DFT results

Q: What does DFT (r2SCAN) give for LaPdAs [P63/mmc]?
A: The mean atomic volume is 22.4 A^3/atom.

Task: estimate the hybrid DFT (HSE06) result for ZnP₂H₄ [I4̄2d].
Answer: calculated direct gap Eg^dir 4.34 eV

Task: estimate the VASP (PBEsol with hybrid band edges) result for WSe2, doped with 10^19.6 cm⁻³ Nb, grown at 1050 °C with anion share 0.7.
Answer: log₁₀(p/cm⁻³) 18.76, acceptor level above the valence band maximum 0.139 eV, decimal logarithm of the solubility in atoms per cubic centimetre 20.82 and solute supersaturation Δμ -0.764 eV

Task: estimate the VASP (PBEsol with hybrid band edges) result for WS2, doped with 10^20.46 cm⁻³ Nb, grown at 1100 °C with anion share 1 (remark: an upper limit).
Answer: log₁₀(compensating charge density/cm⁻³) 12

Task: estimate the band alignment in G0W0 (on r²SCAN's bands) result for a (110) slab of AgZn₂AlSe₄ [I4̄2m].
Answer: IP (G0W0, most stable surface) 6.87 eV and E_vac − E_CBM (G_0W_0) 4.32 eV

Q: What does DFT (r2SCAN) give for BaLa₄Cu₅O₁₃ [P4/m]?
A: The mass per unit volume is 7.07 g/cm^3, the energy relative to competing phases is -26 meV atom⁻¹, the cohesive energy is 5.51 eV atom⁻¹ and the N(EF) is 0.14 per eV per atom.

Q: What does our DFT code (LDA) give for +0%-strained GaN heterostructure with four AlN and then two GaN monolayers, a top layer of TiN and indium in plane 2 of the channel (remark: planes in order from the GaN)?
A: The areal carrier density is 0.000 10¹²/cm², the average potential barrier height is 1.95 eV and the smallest buckling amplitude among the nitride planes is 0.56 Å.

Q: What does DFT (r2SCAN) give for Ni₃As₂S₂ [P3̄m1]?
A: The mass per unit volume is 6.09 g/cm^3, the energy relative to competing phases is 90 meV atom⁻¹, the cohesive energy is 3.97 eV atom⁻¹ and the N(EF) is 0.34 per eV per atom.

Task: estimate the HSE06, with the vacuum from r²SCAN+rVV10 result for a (010) slab of NeArAs₄O₆ [Cm].
Answer: ionization energy (HSE06) 6.81 eV and depth of the HSE06 conduction band edge below the vacuum level at the most stable surface 1.32 eV

Q: What does our DFT code (LDA) give for B-type CoSi₂/Si (doping 2.05 × 10²⁰ cm⁻³)?
A: The work per unit area to separate the interface into two free surfaces is 3.24 J/m², the penetration of EF into the bands of the slab is 0.00 eV, the log₁₀ of the contact resistivity for n-type doping is -8.77 Ω cm² and the log₁₀ ρc (p-type) is -8.93 Ω cm².

Task: estimate the DFT-PBE result for Ag/Ag(100) at +2% strain, 240 K and 0.05 ML/s.
Answer: terrace migration energy Em 0.469 eV and migration barrier over a descending step 0.453 eV

Task: estimate the r²SCAN+rVV10 result for NbRuBi [P4mm] (remark: the magnetic order is undecided).
Answer: total magnetic moment per atom 0.03 μB/atom

Q: What does r²SCAN+rVV10 give for scheelite SrWO₄?
A: The mass per unit volume is 6.44 g/cm^3, the energy relative to competing phases is -106 meV atom⁻¹ and the cohesive energy is 6.55 eV atom⁻¹.
In the lab, it shows a density of 6.35 g/cm³ (scheelite, calculated from X-ray cell).

Task: estimate the DFT (r2SCAN) result for AgCuO₂ [C2/m].
Answer: mass per unit volume 7.03 g/cm^3, energy relative to competing phases 28 meV atom⁻¹, cohesive energy 3.59 eV atom⁻¹ and N(EF) 0.15 per eV per atom

Q: What does r²SCAN+rVV10 give for La₂SeBr₂ [R3̄m]?
A: The mass per unit volume is 5.41 g/cm^3, the energy relative to competing phases is -6 meV atom⁻¹, the cohesive energy is 4.99 eV atom⁻¹ and the N(EF) is 0.41 per eV per atom.

Q: What does DFT (r2SCAN) give for γ''-NbNi₃?
A: The average energy of a set of vacancies is 1.73 eV.

Task: estimate the r²SCAN+rVV10 result for KNbS₂ [P6₃/mmc].
Answer: total magnetic moment per atom 0.00 μB/atom

Task: estimate the DFT (r2SCAN) result for BaCuGe [Pnma].
Answer: mass per unit volume 5.75 g/cm^3, energy relative to competing phases 18 meV atom⁻¹, cohesive energy 3.73 eV atom⁻¹ and N(EF) 0.47 per eV per atom

Task: estimate the DFT (r2SCAN) result for Pb₄PtTi₃O₁₂ [R3c].
Answer: formation energy per atom -2.10 eV atom⁻¹

Q: What does DFT (r2SCAN) give for a (101) slab of L10 PdZn?
A: The surface energy γ is 1.34 J/m².

Task: estimate the PBEsol+DMFT at 600 K, paramagnetic result for Sr₂MnFeO₆ [Fm3̄m] (double counting: following, kelvin: 600).
Answer: energy gap from paramagnetic DMFT 0.0 eV, largest long-lived local moment of the paramagnet along a single axis from dynamical mean-field theory 3.7 μ_B and largest equal-time local moment ⟨m_z²⟩^(1/2) from dynamical mean-field theory (DMFT) 3.86 μ_B

Task: estimate the hybrid DFT (HSE06) result for PbPdO4 [P2/c].
Answer: calculated electronic band gap 2.72 eV

Q: What does DFT (r2SCAN) give for Sr₃H₄(BH₄)₂ [Immm]?
A: The total magnetic moment per atom is 0.00 μB/atom.

Q: What does DFT (r2SCAN) give for Ba₂Ca₂Hf₂O₇(O₂) [P2₁]?
A: The formation energy per atom is -3.20 eV atom⁻¹.

Task: estimate the DFT (r2SCAN) result for Re₃Ge₃As₄ [Im3̄m].
Answer: total magnetic moment per atom 0.00 μB/atom

Task: estimate the DFT-PBE result for the Σ5(310) symmetric tilt grain boundary of Rh doped with Y.
Answer: E_seg -2.34 eV per solute, weakest-bound solute segregation energy -2.34 eV and GB excess volume 1.21 Å

Q: What does DFT (r2SCAN) give for LaDy3V4O16 [P-4m2]?
A: The mean atomic volume is 13.7 A^3/atom.

Task: estimate the DFT (r2SCAN) result for Si: the Si(001) surface with 1 B, 2 Cl and 2 H added, structure 411cba.
Answer: energy relative to the initial configuration -0.07 eV

Task: estimate the DFT (r2SCAN) result for BeZnGa₆As₈ [F4̄3m].
Answer: mean atomic volume 21.9 A^3/atom

Task: estimate the DFT (r2SCAN) result for He at an interstitial site in MAX-phase Ti₂GaC.
Answer: E_bind (single He interstitial) -1.90 eV, lattice volume expansion due to a single helium interstitial 4.6 Å³ and ΔM_tot of the cell on adding one He atom 0.00 μ_B

Q: What does hybrid DFT (HSE06) give for K₃InV₂O₈ [P3̄m1]?
A: The calculated direct gap Eg^dir is 5.08 eV.

Q: What does r²SCAN+rVV10 give for La₂C₂Cl [C2/c]?
A: The total magnetic moment per atom is 0.00 μB/atom.